Within r2SCAN, the (10-10) face of PdNbSi (space group P-62m, hexagonal) (14.8 Å slab) is found to have a surface energy of 2.09 J/m2.

Within HSE06, the (110) face of PbSr$_{3}$Te$_{4}$ (space group P4/mmm, tetragonal) (13.1 Å slab) is found to have a surface energy of 0.25 J/m2.

Within HSE06, the (100) face of Zn$_{2}$Au$_{5}$ (space group C2/c, monoclinic) (12.7 Å slab) (remark: doubtful: it includes the strain energy of another functional's geometry) is found to have a surface energy of 1.19 J/m2.

The (101) face of Sn$_{4}$PtIr (space group P4/mmm, tetragonal) (11.1 Å slab) was studied in r²SCAN+rVV10, where its surface energy equals 0.89 J/m2.

The (111) facet of cesium hexachlorocerate(IV) (Cs2CeCl6) (space group Fm-3m) (6.1 Å thin film) was studied in HSE06, where its surface energy equals 0.04 J/m2.

The (110) surface of Ti2RuNi2Al5 (space group P4/mmm) (6.2 Å film) was studied in r2SCAN, where its surface energy equals 1.92 J/m2.

Within LDA, the (11-20) face of Zn$_{4}$RhIrSi$_{2}$ (space group P-6m2, hexagonal) (4.0 Å slab) (remark: doubtful: it includes the strain energy of another functional's geometry) is found to have a surface energy of 2.01 J/m2.

The (001) face of titanium diselenide (TiSe$_{2}$) (space group Fd-3m, cubic) (5.0 Å slab) was studied in PBEsol, where its surface energy equals 0.44 J/m2.

Within LDA, the (110) face of AlZnMg$_{3}$ (space group C2/m, monoclinic) (8.3 Å slab) (remark: doubtful: it includes the strain energy of another functional's geometry) is found to have a surface energy of 0.82 J/m2.

The (11-20) face of SnPb$_{4}$S$_{2}$Se$_{3}$ (space group R-3m, rhombohedral) (4.2 Å slab) was studied in r2SCAN, where its surface energy equals 0.20 J/m2.

Within PBEsol, the (11-20) surface of Co7Ni2 (space group P-31m) (8.5 Å film) is found to have a surface energy of 2.91 J/m2.

The (11-20) surface of YAuSi (space group P63mc) (4.3 Å film) was studied in PET-OMAD-S (machine-learned potential), where its surface energy equals 1.47 J/m2.

Within r²SCAN+D3(BJ)-ATM, the (100) face of Cu$_{2}$PdHf$_{2}$ (space group P4/mbm, tetragonal) (10.2 Å slab) is found to have a surface energy of 2.23 J/m2.

The (11-20) face of PdCo$_{2}$La$_{6}$ (space group P-31m, trigonal) (3.5 Å slab) was studied in PET-OMat-S (machine-learned potential), where its surface energy equals 0.82 J/m2.

The (001) surface of SrIrIn2Ga2 (space group Pmma) (21.8 Å film) was studied in PBEsol, where its surface energy equals 0.88 J/m2.

Within mBEEF, the (010) face of In$_{5}$Hf$_{6}$Sb (space group Cmmm, orthorhombic) (13.2 Å slab) (remark: doubtful: it includes the strain energy of another functional's geometry) is found to have a surface energy of 1.32 J/m2.

Within r2SCAN, the (11-20) face of Sn$_{2}$CdPb$_{2}$S$_{5}$ (space group R-3m, rhombohedral) (4.1 Å slab) is found to have a surface energy of 0.12 J/m2.

The (001) face of orthorhombic nickel germanide (space group Pnma, orthorhombic) (11.5 Å slab) was studied in PBEsol, where its surface energy equals 1.69 J/m2.

The (001) surface of Mo3Zn2N (space group P4132) (8.4 Å film) was studied in r²SCAN+D3(BJ), where its surface energy equals 2.99 J/m2.

Within PET-MAD-S 1.6 (machine-learned potential), the (110) face of RuWTaTi (space group P4mm, tetragonal) (8.9 Å slab) is found to have a surface energy of 3.00 J/m2.

The (11-20) face of Ga$_{3}$ZnCo$_{4}$ (space group R-3m, rhombohedral) (4.0 Å slab) was studied in HISS (remark: doubtful: it includes the strain energy of another functional's geometry), where its surface energy equals 0.30 J/m2.

Within r2SCAN, the (11-20) surface of Sr3Ca5 (space group R-3m) (4.0 Å film) is found to have a surface energy of 0.51 J/m2.

The (110) face of GaTi$_{3}$O (space group Cmcm, orthorhombic) (8.9 Å slab) was studied in HSE06 (remark: doubtful: it includes the strain energy of another functional's geometry), where its surface energy equals 2.12 J/m2.

Within HSE06, the (11-20) face of CuAuZr (space group P-6m2, hexagonal) (8.9 Å slab) (remark: doubtful: it includes the strain energy of another functional's geometry) is found to have a surface energy of 1.89 J/m2.

Within SevenNet-l3i5 (machine-learned potential), the (110) face of PbNiTh (space group F-43m, cubic) (7.0 Å slab) is found to have a surface energy of 0.99 J/m2.

The (11-20) face of Pb$_{2}$SrTe$_{3}$ (space group P-3m1, trigonal) (4.6 Å slab) was studied in HSE06, where its surface energy equals 0.25 J/m2.

Within r2SCAN, the (110) face of Zn$_{2}$AuZr (space group F-43m, cubic) (9.1 Å slab) is found to have a surface energy of 1.26 J/m2.

Within HSE06, the (100) face of Al$_{2}$Ga$_{2}$Yb (space group I4/mmm, tetragonal) (6.2 Å slab) (remark: doubtful: it includes the strain energy of another functional's geometry) is found to have a surface energy of 0.95 J/m2.

The (110) face of AuRhLa$_{3}$ (space group Cmcm, orthorhombic) (11.7 Å slab) was studied in PET-MAD-S 1.6 (machine-learned potential), where its surface energy equals 0.97 J/m2.

Within PBEsol, the (100) surface of BiSO3F (space group P21/m) (9.1 Å film) is found to have a surface energy of 0.18 J/m2.

Within HSEsol, the (100) face of HfCuP$_{2}$ (space group P4/nmm, tetragonal) (10.6 Å slab) (remark: doubtful: it includes the strain energy of another functional's geometry) is found to have a surface energy of 1.63 J/m2.

Within MACE-MPA-0 (machine-learned potential), the (110) surface of Ba4PtAg2 (space group C2/m) (13.5 Å film) is found to have a surface energy of 0.37 J/m2.